Calculated properties

In3Al2P4As [Imm2]
functional: PBEsol
shear modulus (Hill average): 35.66 GPa
Young's modulus (Hill average): 91.78 GPa
Poisson's ratio (Hill average): 0.287
Vickers hardness (empirical estimate): 5.385 GPa
longitudinal speed of sound in a polycrystal: 5.348 km/s

antiperovskite La3InO [Pm-3m]
functional: MACE-MPA-0 (machine-learned potential)
shear modulus (Hill average): 37.20 GPa
Young's modulus (Hill average): 94.51 GPa
elastic constant C11: 120.5 GPa
elastic constant C12: 42.64 GPa
elastic constant C44: 36.08 GPa
Poisson's ratio (Hill average): 0.270

Ga2Al2BAs5 [R3m]
functional: SevenNet-0 (machine-learned potential)
shear modulus (Hill average): 29.40 GPa
Young's modulus (Hill average): 76.78 GPa
elastic constant C11: 106.0 GPa
elastic constant C12: 47.50 GPa
elastic constant C13: 40.06 GPa
elastic constant C33: 127.0 GPa

scheelite-type BaMoO4 [I4_1/a]
functional: PBEsol
shear modulus (Hill average): 25.19 GPa
Young's modulus (Hill average): 66.74 GPa
elastic constant C11: 97.31 GPa
elastic constant C12: 57.51 GPa
elastic constant C13: 45.39 GPa